Simulation summary

r2SCAN predicts that the Al_Hf–Hᵢ complex in monoclinic hafnium(IV) oxide (charge 0, C1 symmetry, atom: the defect's H, with 1 O and 1 Hf as neighbours) has a bond angle θ(O-H-Hf) of 62 degrees, a H···O distance to the nearest acceptor that the O–H bond points toward of 2.06 Å, a donor–acceptor distance d(O···O) for the closest acceptor faced by O–H of 2.62 Å and a θ(O-H...O) to the closest acceptor in front of the O-H bond of 115 degrees.